Simulation summary

NaO₆TaW (I4/mmm) was studied in r²SCAN, where its density equals 6.92 g/cm³, its energy above competing phases equals 22 meV/atom and its cohesive energy equals 6.41 eV/atom.